Q: What does r2SCAN give for InPdU [P31m]?
A: The mean density of states in a window of roughly ±0.4 eV centred on E_F is 1.138 states/eV per atom, the spin polarization near E_F is 53.44 % and the maximum atom-resolved spin moment is 2.486 μ_B.
Measurements on InPdU (ZrNiAl type, P-62m) find an ordered moment of 1.5 μB (single crystal, for U, square-up +-++- structure below 8.5 K, neutron diffraction).

Task: estimate the optB88-vdW result for Sr_Ba (next to 2 Pt and 1 S) in Ba₈Pt₃S [R-3m] (3.12% Sr).
Answer: mean density of states in a window of roughly ±0.4 eV centred on E_F 0.680 states/eV per atom

Task: estimate the r2SCAN result for Pt substituting for Co (site 10 of 10) in Co5Cu2 [P3m1] (3.33% Pt).
Answer: mean density of states in a window of roughly ±0.4 eV centred on E_F 0.671 states/eV per atom, spin polarization near E_F -59.68 %, net spin magnetic moment per cell 50.27 μ_B and maximum atom-resolved spin moment 1.868 μ_B

Task: estimate the r2SCAN result for AgHfSc [Pnma].
Answer: mean density of states in a window of roughly ±0.4 eV centred on E_F 1.005 states/eV per atom